DFT results

wurtzite Si0.5Ge0.5, +1.5% equibiaxial strain in (0001) | SCAN | V/N 21.6 Å³ per atom
hexagonal AlCdTi4C2 in P-6m2 | GGA-PBE | electronic DOS in a window of about ±0.2 eV centered on the Fermi energy 0.512 states/eV per atom